Computed values

Q: What does RPBE+D3 give for Ga2B4GeP5 (P3m1) (far pair) (remark: doubtful)?
A: The defect–defect interaction energy (negative if attractive) is -0.265 eV.

Q: What does PBE give for a neutral Cu-site vacancy in sulvanite-type Cu₃TaSe₄ (relative to the pure elements, supercell of 32 atoms)?
A: The defect formation energy is 0.98 eV.